Compound  Space group  Method  m_e* [m0]
AuSbF4  Cmmm  optB88-vdW  0.69